DFT results

## ordered Ta0.5Nb0.5N (space group No. 156)
PBE results
electronic density of states near the Fermi level (within about 0.2 eV): 0.254 states/eV per atom
average band velocity magnitude at E_F: 3.280 10⁵ m/s

## intermetallic LiAg2Al (space group No. 123), +1.5% biaxial strain in the (001) plane, other dimensions held
BLYP results
electronic density of states near the Fermi level (within about 0.2 eV): 0.292 states/eV per atom
average band velocity magnitude at E_F: 11.11 10⁵ m/s
total energy per atom referenced to zero strain: 2.451 meV atom⁻¹
⟨σ_∥⟩ (tension positive): 1.528 GPa

## gallium aluminum oxide GaAlO3 (space group No. 221)
AM05 results
electronic density of states near the Fermi level (within about 0.2 eV): 0.427 states/eV per atom

## RuGe2 (space group Fm-3m), on the lattice of RuCu2
PBE results
electronic density of states near the Fermi level (within about 0.2 eV): 0.722 states/eV per atom